Compound  Space group  Case  Method  Remark  Result
hydroxylated α-cristobalite SiO2(101) (single silanols, 4.9 OH/nm²)  -  band of the O-H stretch of hydrogen-bonded OH bonded to Si (the higher in wavenumber of 2 such; one mode per cell) at the reacting site after the step Si-O-H* + HfCl4 → Si-O-HfCl3* + HCl (earlier: SiCl4 binds at O-H and loses Cl as HCl, then H2O replaces the grafted group's Cl with OH, releasing HCl (three times)), 1.6 nm² cell  rev-vdW-DF2  not checked against measurements; the product may have lower forms  infrared intensity per cell for polarization perpendicular to the surface 130 km/mol
amorphous HfO2 surface with OH at an areal density of 6.7 nm⁻²  -  C atom (bonded to 2 H and 2 C; one of 2 alike) of intact adsorbed BuNH2, coverage 0.84 per nm²  r²SCAN ΔSCF on r²SCAN+rVV10 geometries  not checked against measurements; one small patch, and a learned potential made the glass  core-level C 1s binding-energy shift (relative to C bonded to 2 H and 2 C in gaseous BuNH2, a mean over 2 such atoms) -0.84 eV; initial-state part of the C 1s shift (relative to C bonded to 2 H and 2 C in gaseous BuNH2, a mean over 2 such atoms) 0.25 eV; final-state (screening) part of the C 1s shift (relative to C bonded to 2 H and 2 C in gaseous BuNH2, a mean over 2 such atoms) -1.09 eV
H-terminated Si(100)-(2×1) (one H per dimer atom)  -  Cl atom (bonded to Mo, and to Si of the surface) of intact adsorbed MoOCl4, coverage 0.85 per nm²  r²SCAN ΔSCF on r²SCAN+rVV10 geometries  not checked against measurements; partly dissociated, with a bond stretched by over 18%; at best metastable, as a reacted form is lower; a bond of the surface opens  EB(Cl 2p3/2) − EB(Cl 2p3/2, Cl bonded to Mo in MoOCl4 gas) -1.55 eV; Cl 2p3/2 CLS in the initial-state approximation, relative to Cl bonded to Mo in isolated MoOCl4 molecules -0.25 eV; Cl 2p3/2 BE shift due to final-state effects, referenced to Cl bound to Mo in MoOCl4 vapor -1.30 eV
MoF6* on Si-terminated tetragonal MoSi2(112) with F* preadsorbed at 7.3 nm⁻²  -  1.24 nm² cell  rev-vdW-DF2  the surface itself rearranges; the layer rearranges into a higher form than its reference, and a lower one may exist; may include a further rebuilding of the surface  shortest interfacial F–Si bond, adsorbate F to surface Si 1.71 angstrom; longest Mo–F bond in the adsorbed species 2.26 angstrom
pristine (0001) facet of α-phase Al2O3  -  surface Al atom (bonded to 3 O, and to S of the adsorbate; 0.5 Å above the adsorbate-free surface's top heavy atom) beside intact adsorbed COS, coverage 0.73 per nm²  HSE06 ΔSCF on r²SCAN+rVV10 geometries  its lab check passed, but had no case like this  ΔEB(Al 2p3/2) relative to the substrate line 0.55 eV
single Mg adatom at an A step (with a square microfacet) of Al(111)  -  -  transition-state theory on PBEsol with r²SCAN+rVV10's prefactor  the same calculation in r2SCAN+rVV10 missed its lab check on barriers  jump rate per path parallel to the step at its foot, 25 °C 2.3e+09 s⁻¹; jump rate per path parallel to the step at its foot, 100 °C 1e+10 s⁻¹; jump rate per path parallel to the step at its foot, 250 °C 5.9e+10 s⁻¹; jump rate per path parallel to the step at its foot, 400 °C 1.5e+11 s⁻¹
N diffusion along the Σ5 (210)[001] symmetric tilt grain boundary in bcc Mo  -  -  RPBE  the same calculation in r2SCAN missed its lab check  energy of the segregated solute minus that at its most stable site in bulk Mo -2.06 eV
wurtzite gallium nitride  P63mc  pair made of beryllium at the gallium position and a gallium-site vacancy (Be_Ga–V_Ga), net spin 2 μB at charge -2 and 1 μB at charge -3  DFT-HSE06  the pair isn't bound at some charges; such barriers missed their lab check, and real ones can be far lower  Marcus electron-capture barrier, q = -2 0.09 eV; hole capture barrier from Marcus theory (initial charge state -3) 1.04 eV
H transfer from adsorbed HCOOH to adsorbed acac, giving Hacac* + HCOO*, on Ir(100)  -  Hacac: acetylacetone (enol), acac: acetylacetonate  harmonic transition-state theory on rev-vdW-DF2  this method missed its lab check on barriers; the barrier may be too low, as DFT didn't follow the whole path; a lower minimum lies just before the saddle  log10 of the site-normalized forward rate constant in s⁻¹ at unit coverages, 200 °C 11.5; log10 of the site-normalized forward rate constant in s⁻¹ at unit coverages, 300 °C 11.4; log10 of the site-normalized forward rate constant in s⁻¹ at unit coverages, 400 °C 11.3
ordered Hf0.5Zr0.5O2  Pc  pair made of gallium at the hafnium position and tantalum at the hafnium position (Ga_Hf–Ta_Hf), polar orthorhombic phase, Hf and Zr in alternate (001) planes, charge +1, spin 1/2, about C1 symmetry, nucleus: O with 1 Hf at 2.03 Å, 1 Ga at 2.04 Å and 1 Zr at 2.16 Å, 2.53 Å from the atom with the most spin  PBEsol on HSE06 geometries  a lower, rearranged state exists  ¹⁷O Fermi contact term -13.6 MHz; axial component of the ¹⁷O hyperfine tensor, (A∥ − A_iso)/2 -26.2 MHz; CQ(¹⁷O) -2.17 MHz; net unpaired spin inside the atomic Voronoi polyhedron 0.168 electrons
rutile titanium dioxide  P42/mnm  pair made of fluorine at the oxygen position and fluorine at the oxygen position (F_O–F_O), charge 0, spin 1, about C2 symmetry, nucleus: O with 3 Ti at 1.86 to 2.03 Å, 2.03 Å from the atom with the most spin, mean of 2 alike  DD-PBE0 on HSE06 geometries  the sign means little, as η is near 1  CQ(¹⁷O) -1.21 MHz
beta-silicon nitride  -  pair made of a silicon-on-nitrogen antisite and titanium at the silicon position (Si_N–Ti_Si), charge 0, spin 1/2, on the N site with 3 Si at a mean 1.73 Å, about Cs symmetry, nucleus: N with 3 Si at 1.75 to 1.85 Å and 1 Ti at 2.35 Å, 2.35 Å from the atom with the most spin  DD-PBE0 on HSE06 geometries  -  a_iso(¹⁴N) -2.92 MHz; axial part b of the ¹⁴N hyperfine interaction (A∥ = a_iso + 2b) -0.30 MHz; ¹⁴N quadrupole coupling constant e²qQ/h -1.22 MHz; net unpaired spin inside the atomic Voronoi polyhedron 0.010 electrons